Computed values

Ti2Fe3Sb2 (space group R3m), (11-20) surface plane, thickness t = 6.3 Å | MACE-MPA-0 (machine-learned potential) | surface formation energy 1.4 J/m2